Simulation summary

* gas-phase reaction Pt(OAc)2 → Pt(OAc) + OAc: a collision-limit estimate on CCSD(T)//PBE0-D3(BJ) (remark: not checked against measurements; the program warned about an electronic state) log10 of an upper bound on the high-pressure rate constant in s⁻¹ (200 °C) -31.1, log10 of an upper bound on the high-pressure rate constant in s⁻¹ (300 °C) -22.0, log10 of an upper bound on the high-pressure rate constant in s⁻¹ (400 °C) -15.6
* fluorinated m-ZrO$_2$($\bar{1}$11), F areal density 18.0 × 10¹⁴ cm⁻², ligand transfer F* + HCOOH → HCOO* + HF, which hands HCOO to a top Zr atom (originally bonded to 5 F and 3 O), A = 1.33 nm² per surface cell: rev-vdW-DF2//r2SCAN+rVV10 (remark: not checked against measurements; the product has a lower form; the starting site has a lower form; the surface is metastable, as it has a lower form) reaction energy (from the separated reactants to the separated products) 0.30 eV, desorption energy of the gaseous product 0.49 eV